DFT-LDA predicts that a (10-10) slab of δ′-NNb (P63/mmc) (film thickness 7.8 Å) (remark: doubtful: it includes the strain energy of another functional's geometry) has a surface energy of 2.85 J/m2.
DFT (PBEsol) gives Hg2Zn3S4Se (Imm2) a lowest optical phonon at the zone centre (negative if imaginary) of 24.37 cm⁻¹.
DFT (PBEsol) predicts that neutral interstitial O in CdS2Zn (P-4m2) (32-site supercell) has a largest shift of a host atom of 0.593 Å.
SCAN gives a neutral Pd-site vacancy in CrO2Pd delafossite (28-site supercell) (remark: not the ground state) a density of states within about 0.4 eV of the Fermi level of 0.261 states/eV per atom, a spin polarisation near the Fermi level of 45.60 %, a net spin moment of the cell of 20.11 μB and a largest spin moment on one atom of 2.835 μB.
PBEsol0 predicts that a Ta-on-Zr substitution in Cs2I6Zr (Fm-3m) (1 of 4 replaced) has a net spin moment of the cell of 1 μB and a largest spin moment on one atom of 0.727 μB.
PET-OMAD-S (machine-learned potential) predicts that neutral antisite Pt on the Cu sublattice in Al2CuPt (P4/mmm) (32-atom cell, μi = μi(pure element)) has a formation energy of -1.40 eV.
DFT (PBEsol) gives a B-on-Si substitution (site 2 of 2) in coesite (O2Si) (1 of 8 replaced) a net spin moment of the cell of 1 μB and a largest spin moment on one atom of 0.204 μB.
hybrid DFT (HSE06) gives a (11-20) slab of Mg4S2SeTe (P3m1) (film thickness 6.3 Å) an electron affinity of 2.83 eV.
DFT (PBEsol) gives a (110) slab of PbPdRuZn (P4mm) (film thickness 11.4 Å) a mean distance to the nearest neighbour of 2.640 Å, a distance between the film's outermost nuclei of 9.863 Å and a shortest distance between two atoms of 2.576 Å.
GLLB-SC gives a (110) slab of sphalerite (SZn) (film thickness 11.4 Å) a computed smallest direct gap of 4.165 eV. In the lab, bulk SZn (sphalerite, F-43m) shows a band gap of 3.6 eV.
r2SCAN+D3(BJ) gives InBSb2 (P-4m2) a density of states within about 0.4 eV of the Fermi level of 0.115 states/eV per atom.
DFT (r2SCAN) predicts that CdCuF4 (I4/mcm) has a largest spin moment on one atom of 0.768 μB.
vdW-DF-C09 gives the (100) surface of Sn2Ge3 (C2/m) (6.2 Å film, hydrogen-capped) (remark: doubtful: it includes the strain energy of another functional's geometry) a surface energy relative to the bulk and H2 molecules of 0.424 J/m².
DFT (PBE) gives a (100) slab of ClCsO3 (Pmn21) (film thickness 9.8 Å) an ionization potential of 6.25 eV.
hybrid DFT (HSE06) gives a sheet of 3R-WS2 (R3m) (1 layer) an electron affinity of 3.63 eV.
DFT-LDA gives a Zr-on-In substitution in GaInSb3Sc (I4mm) (1 of 5 replaced) (remark: doubtful: it includes the strain energy of another functional's geometry) a substitution energy of -0.31 eV.
DFT-LDA predicts that an isolated sheet of S2Se4Sn3 (Cm) (thickness 1 layer) (remark: doubtful) has an ionization potential of 6.00 eV.
PET-OMat-S (machine-learned potential) predicts that Ge2NiTi (Pmn21) has a volume of 14.9 Å³/atom.
DFT (PBE) gives Ge2Mn6Si3SnY (P-6m2) a magnetic moment of 0.88 μB/atom.
r2SCAN+rVV10 gives a neutral native Ag interstitial in Ag2S (Cmcm) (24-atom supercell at -1% equibiaxial strain parallel to (001), S-rich growth conditions) (remark: doubtful: it includes the strain energy of another functional's geometry) a formation energy of 1.18 eV.
SevenNet-l3i5 (machine-learned potential) predicts that a neutral N vacancy in Zr4Al2CN (P-3m1) (32-atom cell, from the pure elements) has a formation energy of 3.68 eV.
DFT (r2SCAN) predicts that the (0001) surface of CoNi2 (P-3m1) (12.0 Å film) (remark: doubtful: it includes the strain energy of another functional's geometry) has a surface energy of 1.96 J/m2.
r2SCAN+D3(BJ)-ATM predicts that Nb substituting for W in a sheet of WSeTe (1 in 12) (remark: doubtful: it includes the strain energy of another functional's geometry) has a substitution energy of -1.10 eV.
DFT (r2SCAN) predicts that beta-BaZn2As2 (I4/mmm) has a density of states within about 0.4 eV of the Fermi level of 0.031 states/eV per atom.
SevenNet-l3i5 (machine-learned potential) gives a (11-20) slab of CIn2O (R3m) (film thickness 3.7 Å) a surface energy of 0.87 J/m2.
PBE+D3(BJ) predicts that an isolated sheet of SSe3Ta2 (Pm) (2-layer-thick film) (remark: doubtful) has a work function of 5.57 eV.
HSE06@PBE gives Ge3Si (P3m1) a computed widest gap near the Fermi level of 0.861 eV and a computed gap between filled and empty levels of 0.861 eV.
DFT (PBE) predicts that Al2LaO6Y (R32) has a formation energy of -3.24 eV/atom.
DFT (PBE) gives the (100) surface of CaMn2Ge2 (I4/mmm) (7.9 Å film) (remark: doubtful: it includes the strain energy of another functional's geometry) a surface energy of 1.51 J/m2.
DFT (r2SCAN) predicts that a neutral native Li interstitial in B1 ClLi (54-atom cell, Li-rich growth conditions) (remark: doubtful: it includes the strain energy of another functional's geometry) has a formation energy of 3.53 eV.
DFT (PBE) predicts that Al4AsPSb2 (Cm) has an electron effective mass of 0.36 m_e.
DFT (PBE) predicts that a P-on-Se substitution in NiSe2 (Pa-3) (1 of 16 replaced) has a density of states within about 0.4 eV of the Fermi level of 0.600 states/eV per atom.